Simulation summary

Zn4Mg2SeS4Te (Cm, #8) by r2SCANh (remark: doubtful: it includes the strain energy of another functional's geometry) -> ΔE_mix vs. Cm Mg2Zn4Se5Te and Cm Mg2Zn4S5Te -8.128 meV per atom